Calculated properties

crystal, space group, system, method, remark, result
indium phosphide (InP), F-43m, "full 60° dislocation, Burgers vector 1/2⟨110⟩, line along ⟨110⟩, glide plane (111), core structure: glide set, with a 5/7 ring and a single period, dipole array with cores 20 Å apart", r2SCAN meta-GGA, not checked against measurements, "θ_min at the In core 92 deg; upper limit of the bond-angle range at the In core 144 deg; lower bound of the signed atomic volume change (Voronoi, vs. bulk) at the indium core -5.5 %; upper limit of the per-atom Voronoi volume change with respect to the perfect crystal, In core 22.7 %"
Σ53 (6-41)[11-2] symmetric tilt grain boundary in rock-salt TiN, -, -, r2SCAN meta-GGA, not checked against measurements, separation energy per unit area with respect to the crystal's relaxed free surfaces 3.07 J/m2; bulk W_sep on the GB planes 5.48 J/m2
elementary step CH2CHCCH* + * → CHCHCCH* + H* on θ-CuAl2(001) with Al termination, -, -, rev-vdW-DF2, not checked against measurements, ΔE_r (each adsorbed species calculated separately) 0.48 eV
third intermediate in the aqueous cleavage of the Zr-N bond of Zr(OH)3-NHZr(OH)3 (a cluster model of the oxidised surface of a nitride of Zr) by H2O2 (keeping its O-O bond), -, "3 further explicit waters, etchant at 1 mol/L, a path on which the metal first binds the new group; at this point: with the bond whole and a new group other than water on the metal", B3LYP-D4/C-PCM, -, r(Zr–N_leaving) 2.386 angstrom
"amorphous WO3 with 4.1 OH per nm² (a model of tungsten's native oxide), carrying the product of O-H* + MoO2Cl2 → O-MoO2Cl* + HCl", -, "reaction MoO2Cl* + H2 → (MoO2Cl·H2)* (with its H-H bond parted), surface cell area 1.46 nm², p = 10 Pa", transition-state theory on rev-vdW-DF2//r2SCAN+rVV10, "not checked against measurements; a spin crossing wasn't calculated; one patch of a glass that a learned potential made; the path was followed in a higher electronic state; the precursor's own reaction is doubtful; the product can fall back, so it assumes a further step that takes 1 s; with estimated vibrations", "log10 of net reaction events per site per second at 150 °C, disregarding competing reactions -17.2; log10 of net reaction events per site per second at 250 °C, disregarding competing reactions -13.5; log10 of net reaction events per site per second at 350 °C, disregarding competing reactions -12.4; log10 of net reaction events per site per second at 450 °C, disregarding competing reactions -12.2"
gaseous SnH2(tBu), -, name: (tert-butyl)dihydridotin, ωB97M-V//ωB97X-D3(BJ), -, "ΔE_relax (cation, neutral geometry → cation geometry) -0.75 eV; anion energy change on optimisation from the neutral molecule's geometry -0.54 eV"
gas-phase reaction SrI2 → SrI + I, -, -, a collision-limit estimate on ωB97M(2)//PBE0-D3(BJ), not checked against measurements, log10 of an upper bound on the high-pressure rate constant in s⁻¹ at 200 °C -22.0; log10 of an upper bound on the high-pressure rate constant in s⁻¹ at 300 °C -15.4; log10 of an upper bound on the high-pressure rate constant in s⁻¹ at 400 °C -10.7
N-decorated (10-13)[1-210] symmetric tilt grain boundary in hcp Ru, -, GB solute coverage = 1.5 atoms nm⁻², DFT (PBEsol), the same calculation in r2SCAN missed its lab check, "min. E_seg, E(most stable segregation site) − E(most stable site in bulk Ru) -1.34 eV"
iridium (Ir), Fm-3m, one bromine atom captured by a single vacancy, r2SCAN+rVV10 on rescaled r2SCAN geometries, "not checked against measurements; the small cell strains the interstitial, raising its energy", log₁₀(N_vac/N_host) for a trapped Br fraction of 0.5 at T = 100 °C -112.0; log₁₀(N_vac/N_host) for a trapped Br fraction of 0.5 at T = 400 °C -63.0; log₁₀(N_vac/N_host) for a trapped Br fraction of 0.5 at T = 800 °C -40.3
α-cristobalite SiO2(101) with 4.9 single silanols per nm², -, "C atom (in C7H11HfO2; bonded to 3 C and Hf) of the adsorbed product of the step O-Hf(MeCp)2(OMe)* + H2O → O-Hf(MeCp)(OH)(OMe)* + MeCpH (earlier: Hf(MeCp)2Me(OMe) binds at O-H and loses Me as CH4), coverage 0.61 per nm²", r2SCAN ΔSCF on r2SCAN+rVV10 geometries, not checked against measurements; the product may have lower forms, core-level C 1s binding-energy shift (relative to C bonded to 3 C and Hf in gaseous Hf(MeCp)2Me(OMe)) 0.68 eV; initial-state part of the C 1s shift (relative to C bonded to 3 C and Hf in gaseous Hf(MeCp)2Me(OMe)) 1.04 eV; final-state (screening) part of the C 1s shift (relative to C bonded to 3 C and Hf in gaseous Hf(MeCp)2Me(OMe)) -0.36 eV
SiHBr2 adsorbate on Mo(111), -, -, rev-vdW-DF2, "some starts fell apart, so it may be short-lived", q_Bader(ads) -0.62 e; ΔΦ upon adsorption (1 adsorbate per 1.2 nm²) 0.06 eV; highest harmonic wavenumber of the adsorbate 1567 cm^-1
amorphous HfO2 with 6.7 OH per nm², -, "reaction [C2H3O2]* + HfCp2Cl2 → Cl* + [C2H3O2]Hf(C5H5)2Cl* (HfCp2Cl2 = dichlorobis(cyclopentadienyl)hafnium) at a full inhibitor layer of acetic acid (bound by AcOH + OH* → C2H3O2* + H2O; 6.7 per nm²), 1.19 nm² cell, gas at 10 Pa", transition-state theory on rev-vdW-DF2//r2SCAN+rVV10, not checked against measurements; a higher saddle may lie on the way; an unconfirmed saddle; one patch of a glass that a learned potential made; with estimated vibrations, "activation energy for reaction out of the adsorbed state from the Arrhenius equation at 250 °C 1.37 eV; log10[k(250 °C)/s⁻¹] for the adsorbed precursor state reacting -1.5; lg(r_f / s⁻¹) per site, reverse reaction excluded, T = 250 °C -8.1"
"SiH2Br(ads) → SiHBr(ads) + H(ads) on C54-TiSi2(131) (Si/Ti termination, a < b < c)", -, -, optB88-vdW//rev-vdW-DF2, not checked against measurements, ΔE_r (each adsorbed species calculated separately) -0.15 eV
outward diffusion of C at the Co/Si-terminated CoSi(100) surface, -, "1.3 C atoms/nm², from its most stable site up to 2.15 Å deep to that on the surface", RPBE on rescaled rev-vdW-DF2 geometries, not checked against measurements, overall barrier height excluding zero-point energy 0.00 eV
a-Si3N4 with 4.3 NH2/nm² and 4.3 NH/nm², -, "reaction N-H* + ZrCl4 → N-ZrCl3* + HCl, surface cell area 1.16 nm², p = 10 Pa", transition-state theory on ωB97M-V//r2SCAN+rVV10, r2SCAN+rVV10 missed its lab check on sticking probabilities; an unconfirmed saddle; its edge-sharing tetrahedra may be unusually reactive; one patch of a glass that a learned potential made; the slab has a lower form; with estimated vibrations, "log10 of net reaction events per site per second at 150 °C, disregarding competing reactions -2.6; log10 of net reaction events per site per second at 250 °C, disregarding competing reactions 0.3; log10 of net reaction events per site per second at 350 °C, disregarding competing reactions 2.3; log10 of net reaction events per site per second at 450 °C, disregarding competing reactions 3.5"
"amorphous multicomponent oxide with In, Ga and Zn cations in a mole ratio of 4:1:1", -, "In atom (bonded to 5 O; 3.87 Å from the defect) at an O vacancy holding one H (charge -1; as H on metal; the missing O was bonded to 2 In and 2 Ga; nearest metals Ga at 1.8 Å, Ga at 2.2 Å, In at 2.3 Å, In at 2.3 Å and Ga at 3.4 Å)", r2SCAN meta-GGA, "such values missed their lab check, which had only other elements; a learned potential made the glass; the structure isn't a minimum in HSE06; it may ionize in a larger cell; metals trap two of the electrons, and in HSE06 such forms are almost never as stable as charge +1", nuclear quadrupole interaction constant C_Q(¹¹⁵In) -214 MHz; asymmetry η_Q of the quadrupole coupling tensor 0.69
alpha-phase Al2O3 with a clean exposed (0001) plane, -, "ordered monolayer of C6H6O (R-OH → RO* + H*, R = phenyl, H* on a surface anion), grafting density 3.41 molecules/nm², 2 per simulation cell", r2SCAN+rVV10 on rev-vdW-DF2 geometries, this kind of calculation missed its lab check; such changes were mostly too negative, "work function change upon coating (vacuum level shift, no band bending) 0.17 eV"
RhCl3 + HCOOH → Rh(HCOO)Cl2 + HCl (gas-phase protonolysis), -, -, transition-state theory with Eckart tunneling on r2SCAN-D4//ωB97X-D3(BJ), "the same calculation in ωB97M-V missed its lab check on rates; a ground state's spin is unsure; needs a change of spin, so may be far slower; overstated, as the saddle lies below the reactants", common logarithm of the limiting high-pressure second-order rate constant in cm³/(molecule·s) at 100 °C via the singlet pathway -11.2; common logarithm of the limiting high-pressure second-order rate constant in cm³/(molecule·s) at 200 °C via the singlet pathway -11.9; common logarithm of the limiting high-pressure second-order rate constant in cm³/(molecule·s) at 300 °C via the singlet pathway -12.3; common logarithm of the limiting high-pressure second-order rate constant in cm³/(molecule·s) at 400 °C via the singlet pathway -12.6
gas-phase dissociative ionization e⁻ + BCl3(NHMe2) → BCl3 + HNMe2⁺ + 2 e⁻, -, -, ωB97M-V//ωB97X-D3(BJ), not checked against measurements, thermochemical threshold E_th(0 K) 9.56 eV
gas-phase protolysis RuCp2 + HCOOH → Ru(HCOO)Cp + CpH, -, -, ωB97X-D3(BJ), -, ΔS_rxn at 298 K and 1 bar 51.3 J/(mol K); ΔZPVE from reactants to products -7.1 kJ/mol
fluorinated β-Ga2O3(010) with 11.6×10¹⁴ F/cm², -, "ligand transfer F* + AlCl(CH3)2 → Cl* + AlF(CH3)2, which hands Cl to a top Ga atom (originally bonded to 3 F and 2 O; already with 1 Cl in place of as many F), 1.37 nm² slab cell", HSE06-D3(BJ)//r2SCAN+rVV10, "r2SCAN+rVV10 missed its lab check on barriers; a higher saddle may lie on the way; other bonds change too; the ligand ends on another atom; the surface is metastable, as it has a lower form", "max_(i<j) (E_j − E_i) along the reaction path, including desorption 1.45 eV"
gaseous CH2FCHF, -, "name: 1,2-difluoroethyl radical", r2SCAN-D4//ωB97X-D3(BJ), not checked against measurements, vertical ionization energy 9.59 eV; EA_v 0.10 eV; adiabatic electron affinity (AEA) with the anion as a loose complex of fragments 1.90 eV; vertical detachment energy (VDE) of the anion as a loosely bound fragment complex 3.92 eV
amorphous In-Zn oxide (In:Zn = 5:1), -, "Zn atom (neighbours O at 2.01, 2.09 and 2.13 Å; H at 1.76 and 1.85 Å; nearest metal Zn at 2.88 Å; 1.74 Å from the defect) at an O vacancy holding two H (charge 0; as two H on metals; the missing O was bonded to 4 In and 1 Zn; nearest metals Zn at 1.7 Å, In at 2.4 Å, In at 2.6 Å, In at 2.7 Å and In at 2.7 Å)", LAK ΔSCF on r2SCAN geometries, not checked against measurements; a learned potential made the glass, Zn 2p binding energy relative to the average for zinc in the defect-free film 0.34 eV
CaPtSi, Pnma, r2SCAN-optimized geometry with lattice parameters b < a < c, HSE06 hybrid DFT, -, "ballistic-limit conductance per cross-sectional area, current crossing the (111) plane 0.502 ×10¹⁵ S/m²"
amorphous InGaZnO4 (cooled at 3 K/ps), -, "In atom (with a share of the trapped electrons; neighbours O at 2.12, 2.22, 2.27 and 2.28 Å; nearest metal In at 2.82 Å; 4.11 Å from the defect) at interstitial H (charge -1; as a hydroxyl; nearest metals In at 2.3 Å, Ga at 2.5 Å, In at 2.5 Å, Ga at 2.8 Å and Zn at 3.0 Å)", r2SCAN ΔSCF, "not checked against measurements; a learned potential made the glass; metals trap two of the electrons, and in HSE06 such forms are almost never as stable as charge +1; without the cell's charged background, about 0.2 eV higher per unit of positive charge", In 3d binding energy relative to the average for indium in the defect-free film -0.78 eV
"Si(111) with a full layer of H, one on each top Si atom", -, "etch step (*Si)Si(OH)3 + HF(g) → *SiH + SiF(OH)3(g) (HF breaking the last Si-Si back bond; once the site has reacted with 2 H2O), 1.15 nm² slab cell", r2SCAN+rVV10, -, change in zero-point energy from the adsorbed state to the transition state -0.12 eV; ZPE correction to E_TS (referenced to separated reactants) -0.03 eV; zero-point correction to the adsorption energy before reaction 0.1 eV; zero-point contribution to the reaction energy with reactants and products both at infinite separation 0.01 eV
WO2Cl2* + Si* -> WO2Cl* + SiCl* on W (110), -, -, harmonic transition-state theory on rev-vdW-DF2, this method missed its lab check on barriers; a pose with a barely broken bond is lower, "log₁₀(k_1/s⁻¹), forward step, per site with θ = 1 for each adsorbed reactant, T = 200 °C 6.5; log₁₀(k_1/s⁻¹), forward step, per site with θ = 1 for each adsorbed reactant, T = 300 °C 7.6; log₁₀(k_1/s⁻¹), forward step, per site with θ = 1 for each adsorbed reactant, T = 400 °C 8.4"
gaseous AlMe(nPr), -, name: methyl(propyl)aluminium, binary-encounter-Bethe (BEB) theory on Hartree-Fock orbitals with an ωB97M-V threshold, not checked against measurements, peak electron-impact total ionization cross section (TICS) 14.9 Å²; incident electron energy at maximum ionization cross section 66 eV
gas-phase DEA reaction ZrHF + e⁻ → ZrF⁻ + H, -, -, CCSD(T)//ωB97X-D3(BJ), not checked against measurements, thermochemical threshold E_th(0 K) 2.01 eV
WOCl4 + H2O2 → WO(OOH)Cl3 + HCl (gas-phase protonolysis), -, -, r2SCAN-D4//ωB97X-D3(BJ), the same calculation in ωB97M-V missed its lab check on activation energies, "enthalpy of activation at 298 K (singlet pathway, from separated reactants) 1.7 kJ/mol"
m-ZrO2 (P21/c), -, "pinned to the (111) surface mesh of the polar phase at -1% biaxial strain, own lowest-energy film orientation", r2SCAN meta-GGA, not checked against measurements; the monoclinic phase is strongly distorted, film energy relative to the polar orthorhombic phase (Pca2_1) film 12.3 meV per formula unit
copper (Cu), Fm-3m, "step edge parallel to [011] between (100) terraces, 8-fold coordinated Cu atom (neighbors within 3.03 Å) on the stepped (5 -1 1) surface with 6.3 Å wide terraces and unreconstructed single-layer steps", DFT (PBEsol), -, outward relaxation perpendicular to the vicinal surface relative to the bulk-terminated position -0.05 angstrom; mean bond-length relaxation (d − d_bulk)/d_bulk -1.0 %; centroid of the occupied d-projected DOS with respect to E_F -2.44 eV